Simulation summary

SrPd$_5$Sb$_3$ (space group Cmcm) by r²SCAN → occupation n_4d per Pd atom 9.4, occupied Pd 4d band centre relative to E$_F$ -3.29 eV, occupation n_5s per Sb atom 1.6, occupied Sb 5s band centre relative to E$_F$ -10.15 eV, occupation n_5p per Sb atom 3.6, occupied Sb 5p band centre relative to E$_F$ -3.77 eV
KHg2InSe4 (space group I222) by r²SCAN+rVV10 → occupation n_5p per In atom 1.6, occupation n_4p per Se atom 4.8, Se 4p-band center vs. VBM (occupied states) -1.55 eV
TiNiIrAl (space group F$\bar{4}$3m) by r²SCAN → occupation n_3d per Ti atom 2.9, Ti 3d-band center vs. VBM (occupied states) -2.80 eV, occupation n_3d per Ni atom 8.8, Ni 3d-band center vs. VBM (occupied states) -2.57 eV, occupation n_5d per Ir atom 8.1, Ir 5d-band center vs. VBM (occupied states) -3.66 eV
LaSc (space group P4/mmm) by r²SCAN → occupation n_5d per La atom 2.7, occupied La 5d band centre relative to E$_F$ -1.02 eV, occupation n_4f per La atom 0.1, occupied La 4f band centre relative to E$_F$ -0.51 eV, occupation n_3d per Sc atom 1.6, occupied Sc 3d band centre relative to E$_F$ -0.76 eV
La$_2$Rh$_4$Sn$_3$As (space group P$\bar{4}$m2) by r²SCAN → occupation n_5s per Sn atom 1.3, occupied Sn 5s band centre relative to E$_F$ -7.99 eV, occupation n_5p per Sn atom 2.6, occupied Sn 5p band centre relative to E$_F$ -3.07 eV, occupation n_4s per As atom 1.6, occupied As 4s band centre relative to E$_F$ -11.65 eV
Sc$_8$CoIn$_3$ (space group P6$_3$mc) by r²SCAN → occupation n_5p per In atom 2.9, occupied In 5p band centre relative to E$_F$ -1.92 eV
PrMn$_6$Sn$_6$ (space group Immm) by r²SCAN → occupation n_5d per Pr atom 2.6, occupied Pr 5d band centre relative to E$_F$ -2.48 eV, occupation n_3d per Mn atom 5.6, occupied Mn 3d band centre relative to E$_F$ -3.01 eV, occupation n_5s per Sn atom 1.5, occupied Sn 5s band centre relative to E$_F$ -7.67 eV
Ti3NiAl2O (space group Fd-3m) by r²SCAN → occupation n_2p per O atom 4.9, occupied O 2p band centre relative to E$_F$ -7.44 eV
LaPdAu$_3$ (space group P2$_1$/m) by r²SCAN → occupation n_5d per La atom 2.1, occupied La 5d band centre relative to E$_F$ -3.11 eV, occupation n_4f per La atom 0.2, occupied La 4f band centre relative to E$_F$ -2.71 eV, occupation n_4d per Pd atom 9.3, occupied Pd 4d band centre relative to E$_F$ -2.92 eV
Sc$_4$RhCu$_2$In (space group R$\bar{3}$m) by r²SCAN → occupation n_3d per Sc atom 1.9, occupied Sc 3d band centre relative to E$_F$ -2.04 eV, occupation n_4d per Rh atom 8.4, occupied Rh 4d band centre relative to E$_F$ -2.90 eV, occupation n_3d per Cu atom 9.7, occupied Cu 3d band centre relative to E$_F$ -3.22 eV
PaPuGa$_6$ (space group P$\bar{6}$m2) by r²SCAN → occupation n_6d per Pa atom 3.2, occupied Pa 6d band centre relative to E$_F$ -2.81 eV, occupation n_5f per Pa atom 1.6, occupied Pa 5f band centre relative to E$_F$ -0.70 eV, occupation n_6d per Pu atom 2.7, occupied Pu 6d band centre relative to E$_F$ -3.05 eV
Nb$_5$Ru$_6$Sn (space group Immm) by r²SCAN → occupation n_4d per Nb atom 4.0, occupied Nb 4d band centre relative to E$_F$ -2.93 eV, occupation n_4d per Ru atom 7.3, occupied Ru 4d band centre relative to E$_F$ -2.89 eV, occupation n_5s per Sn atom 1.2, occupied Sn 5s band centre relative to E$_F$ -9.02 eV